Computed values

Task: estimate the r2SCAN result for HfAl4C4 (P-3m1).
Answer: shear strain at peak stress 20 % and ideal strength τ_max for (001)[100] shear 20.08 GPa

Q: What does r2SCAN give for MgTa2N3 (P63/mcm)?
A: The shear strain at peak stress is 18 % and the ideal strength τ_max for (001)[100] shear is 28.18 GPa.